Simulation summary

PBEsol run on Hg8N4I3Cl (P-3m1, no. 164) (remark: doubtful: the cell and its end members may not have kept one structure) finished: mixing energy relative to Hg2NCl and Hg2NI in the P63/mmc structure = 0.939 meV atom⁻¹
HSE06 run on Hg4N2ICl (P6_3/mmc, no. 194) finished: mixing energy relative to Hg2NCl and Hg2NI in the P63/mmc structure = -2.035 meV atom⁻¹